1. tetragonal Li2SrBe4O6 (P4/ncc): r2SCAN electron mass (in the ab plane) 1.3 m_e, electron mass (along c) 3.7 m_e
2. KCaAsI6 (P312): r2SCAN+rVV10 electron mass (in the ab plane) 1.8 m_e, electron mass (along c) 0.88 m_e
3. Cu3VSe2S2 (Cmm2): r2SCAN electron mass (along a) 2.0 m_e, electron mass (along b) 2.1 m_e, electron mass (along c) 2.3 m_e
4. tetragonal KTl2VSe4 (I-42m): r2SCAN+rVV10 electron mass (in the ab plane) 1.6 m_e, electron mass (along c) 4.3 m_e